Within r²SCAN on r²SCAN+rVV10 geometries, a Si atom (in ClH2OSi; bonded to H, O and Cl, and to O of the surface) of the adsorbed product of the step O-SiHCl2* + H2O → O-SiHCl(OH)* + HCl (earlier: SiHCl3 binds at O-H and loses Cl as HCl) on amorphous SiO2 with 4.1 OH per nm² (coverage 0.69 per nm²) (remark: one small patch, and a learned potential made the glass; the surface is metastable, as it has a lower form; the product may have lower forms) is found to have a Bader charge of Si (ground state) of 3.01 e, a Bader charge of Si (with the core hole, counting its charge) of 2.76 e and an adsorbate's gain of Bader electrons with the core hole (which overstates the charge transfer) of 0.24.